Calculated properties

We ran HSEsol on the (100) surface of tetragonal NbTi$_2$Ge$_2$ (P4/mbm, #127) (t$_{film}$ = 10.2 Å) and found that its D(E) averaged from about 0.2 eV below to about 0.2 eV above E$_F$ is 0.560 states/eV per atom.

We ran r2SCAN+SOC on rhombohedral SnCdAsSb (R3m, #160) and found that its D(E) averaged from about 0.2 eV below to about 0.2 eV above E$_F$ is 0.039 states/eV per atom.

We ran DFT (PBEsol) on the (100) surface of tetragonal MnMgGe (P4/nmm, #129) (t$_{film}$ = 9.6 Å) and found that its D(E) averaged from about 0.2 eV below to about 0.2 eV above E$_F$ is 0.698 states/eV per atom, its near-E$_F$ spin polarization is -13.58 % and its maximum spin magnetic moment on a single atom is 2.643 Bohr magnetons.

When tetragonal InAg$_8$ (I4/mmm, #139) is calculated with HSE06 hybrid DFT, the D(E) averaged from about 0.2 eV below to about 0.2 eV above E$_F$ is 0.231 states/eV per atom.

When a film, in (110) orientation, of ZnSr$_2$Ba (thickness ≈ 8 Å, indices referred to the ordered cell, Ca substituted for the outermost Ba) is calculated with DFT (PBEsol) (remark: doubtful), the D(E) averaged from about 0.2 eV below to about 0.2 eV above E$_F$ is 1.153 states/eV per atom.

We ran TASK on tetragonal PdY$_5$Te$_4$ (I4/m, #87) and found that its D(E) averaged from about 0.2 eV below to about 0.2 eV above E$_F$ is 0.669 states/eV per atom.

When the (100) surface of monoclinic PtV$_3$N (C2/m, #12) (t$_{film}$ = 8.8 Å) is calculated with r2SCAN meta-GGA, the D(E) averaged from about 0.2 eV below to about 0.2 eV above E$_F$ is 0.895 states/eV per atom.

When the (101) surface of tetragonal YMg$_4$Ca$_5$ (P4/mmm, #123) (t$_{film}$ = 7.6 Å) is calculated with DFT (PBEsol), the D(E) averaged from about 0.2 eV below to about 0.2 eV above E$_F$ is 1.311 states/eV per atom.

When the (001) surface of tetragonal W$_6$Ta (I4/mmm, #139) (t$_{film}$ = 11.1 Å) is calculated with r2SCAN-L, the D(E) averaged from about 0.2 eV below to about 0.2 eV above E$_F$ is 1.041 states/eV per atom.

We ran r2SCAN meta-GGA on the (110) surface of tetragonal AlZn$_5$Ag$_4$ (P4/mmm, #123) (t$_{film}$ = 3.9 Å) (remark: doubtful) and found that its D(E) averaged from about 0.2 eV below to about 0.2 eV above E$_F$ is 0.290 states/eV per atom.

When the (10$\bar{1}$1) surface of D019 Fe$_3$Ge (t$_{film}$ = 9.0 Å) is calculated with WC, the D(E) averaged from about 0.2 eV below to about 0.2 eV above E$_F$ is 0.940 states/eV per atom, the near-E$_F$ spin polarization is -13.47 % and the maximum spin magnetic moment on a single atom is 2.340 Bohr magnetons.

When the (100) surface of tetragonal CoIrSrSi$_2$ (I$\bar{4}$m2, #119) (t$_{film}$ = 4.0 Å) is calculated with optB88-vdW, the D(E) averaged from about 0.2 eV below to about 0.2 eV above E$_F$ is 0.929 states/eV per atom.

When the (100) surface of tetragonal Al$_3$Sc$_5$ (I4/mmm, #139) (t$_{film}$ = 8.7 Å) is calculated with HSE06 hybrid DFT, the D(E) averaged from about 0.2 eV below to about 0.2 eV above E$_F$ is 0.819 states/eV per atom.

We ran DFT (PBEsol) on the (001) surface of tetragonal AlGa$_2$ (P4/mmm, #123) (t$_{film}$ = 18.4 Å) and found that its D(E) averaged from about 0.2 eV below to about 0.2 eV above E$_F$ is 0.364 states/eV per atom.

When the (10$\bar{1}$1) surface of rhombohedral NiFe$_4$ (R$\bar{3}$m, #166) (t$_{film}$ = 4.2 Å) is calculated with r2SCAN+rVV10, the D(E) averaged from about 0.2 eV below to about 0.2 eV above E$_F$ is 0.893 states/eV per atom, the near-E$_F$ spin polarization is -66.36 % and the maximum spin magnetic moment on a single atom is 3.086 Bohr magnetons.

We ran HSE06 hybrid DFT on the (010) surface of orthorhombic In$_2$La$_3$ (Immm, #71) (t$_{film}$ = 11.1 Å) and found that its D(E) averaged from about 0.2 eV below to about 0.2 eV above E$_F$ is 0.721 states/eV per atom.

We ran HSE06 hybrid DFT on tetragonal Pt$_8$Nb (I4/mmm, #139) and found that its D(E) averaged from about 0.2 eV below to about 0.2 eV above E$_F$ is 0.673 states/eV per atom.

We ran HSE06 hybrid DFT on tetragonal NiMoTiHf (P4mm, #99) and found that its D(E) averaged from about 0.2 eV below to about 0.2 eV above E$_F$ is 0.624 states/eV per atom and its ⟨v$_F$⟩ is 4.528 10⁵ m/s.

When tetragonal Ni$_2$PdCo$_3$ (P4/mmm, #123) is calculated with HISS, the D(E) averaged from about 0.2 eV below to about 0.2 eV above E$_F$ is 0.436 states/eV per atom, the near-E$_F$ spin polarization is -52.75 % and the maximum spin magnetic moment on a single atom is 2.291 Bohr magnetons.

We ran r2SCAN+SOC on monoclinic Pt$_4$La$_3$Ge$_2$ (C2/m, #12) and found that its D(E) averaged from about 0.2 eV below to about 0.2 eV above E$_F$ is 0.589 states/eV per atom.

When the (100) surface of monoclinic MoNb$_6$ (C2/m, #12) (t$_{film}$ = 5.1 Å) is calculated with r2SCAN+SOC, the D(E) averaged from about 0.2 eV below to about 0.2 eV above E$_F$ is 1.269 states/eV per atom.

When the (100) surface of orthorhombic Zn$_3$CuSr (Cmcm, #63) (t$_{film}$ = 6.0 Å) is calculated with HSE06 hybrid DFT, the D(E) averaged from about 0.2 eV below to about 0.2 eV above E$_F$ is 0.392 states/eV per atom.

When the (100) surface of Nb2Ti3C5 (C2/m) (13.3 Å film) is calculated with r2SCAN+SOC, the D(E) averaged from about 0.2 eV below to about 0.2 eV above E$_F$ is 0.299 states/eV per atom.

When the (010) surface of orthorhombic InPtSr (Pnma, #62) (t$_{film}$ = 4.5 Å) is calculated with r2SCAN meta-GGA (remark: doubtful), the D(E) averaged from about 0.2 eV below to about 0.2 eV above E$_F$ is 0.360 states/eV per atom.

We ran DFT (PBEsol) on a (11-20) film of La2PtPd (about 8 Å thick ({110} on the underlying cubic axes), with Gd for the outermost La) (remark: doubtful) and found that its D(E) averaged from about 0.2 eV below to about 0.2 eV above E$_F$ is 1.470 states/eV per atom.

We ran rev-vdW-DF2 on monoclinic Ag$_2$Au$_5$Pd$_2$ (C2/m, #12) and found that its D(E) averaged from about 0.2 eV below to about 0.2 eV above E$_F$ is 0.332 states/eV per atom.

We ran DFT (PBEsol) on the (10$\bar{1}$0) surface of trigonal Bi$_2$Hg (P$\bar{3}$m1, #164) (t$_{film}$ = 7.8 Å) (remark: doubtful) and found that its D(E) averaged from about 0.2 eV below to about 0.2 eV above E$_F$ is 0.392 states/eV per atom.

We ran DFT (PBEsol) on a film, in (110) orientation, of MoV$_2$Ti (thickness ≈ 9 Å, Ta substituted for the outermost Ti) and found that its D(E) averaged from about 0.2 eV below to about 0.2 eV above E$_F$ is 1.358 states/eV per atom.

We ran rMS-RPBEl on CaMnNiP2 (I-4m2) and found that its D(E) averaged from about 0.2 eV below to about 0.2 eV above E$_F$ is 0.389 states/eV per atom.

We ran HSE06 hybrid DFT on the (11$\bar{2}$0) surface of trigonal Al$_2$VTi$_3$N$_2$ (P3m1, #156) (t$_{film}$ = 7.3 Å) and found that its D(E) averaged from about 0.2 eV below to about 0.2 eV above E$_F$ is 0.407 states/eV per atom.

When the (100) surface of tetragonal PdRhBaSb$_2$ (P4/nmm, #129) (t$_{film}$ = 7.0 Å) is calculated with r2SCAN+D3(BJ)+SOC, the D(E) averaged from about 0.2 eV below to about 0.2 eV above E$_F$ is 0.779 states/eV per atom.

We ran r2SCAN+rVV10 on the (11-20) surface of Co3Cu (R-3m) (4.9 Å film) and found that its D(E) averaged from about 0.2 eV below to about 0.2 eV above E$_F$ is 0.728 states/eV per atom and its maximum spin magnetic moment on a single atom is 2.093 Bohr magnetons.